Computed values

With r2SCAN+rVV10, we obtain for a coherent, periodic (111) multilayer of perovskite-phase SrZrO3 and BaZrO3 (1 and 1 cation planes in turn, stress-free, space group Pmn21) (remark: not checked against measurements) a largest displacement of O from its ideal site of 0.43 Å.

Calculations on perovskite SrZrO3 with 1 Y substituting for Zr and 1 H interstitial per 8 formula units (lowest arrangement found, stress-free, space group P1) with r2SCAN+rVV10 (remark: not checked against measurements) yield a largest displacement of O from its ideal site of 0.81 Å, a mean bond length of H of 0.991 Å, a shortest bond of H of 0.991 Å and an effective coordination number of H of 1.